First-principles data

With SCAN, we obtain for IrPdCuAl (#216) a ΔEf of -0.57 eV per atom.